Computed values

Q: What does r2SCAN give for the (101) surface of BaZnTiSe4 in P4/nbm (9.6 Å film)?
A: The electron affinity is 3.6 eV.

Q: What does optPBE-vdW give for a (10-10) slab of Nb6CN2 (about 9 Å thick (on the ordered crystal's own axes))?
A: The density of states within about 0.2 eV of the Fermi level is 0.720 states/eV per atom.

Q: What does LDA (VWN) give for the tetragonal MnSi2(001) surface in I4/mmm (3.7 Å film)?
A: The net moment is 0.9 μB/atom.

Task: estimate the r2SCAN result for a neutral hydrogen interstitial defect in monoclinic W3MoC2 in P2/m (36-atom cell, from the pure elements).
Answer: defect formation energy 0.5 eV